Computed values

| Crystal | Case | Functional | Remark | Reaction energy from the separated reactants to the adsorbed products [eV] |
|---|---|---|---|---|
| bare Mo(110) | reaction BuCHCH2 → C6H11* + H* (by C-H scission; BuCHCH2 = 1-hexene), 1.12 nm² cell | r²SCAN+rVV10 | not checked against measurements | -2.89 |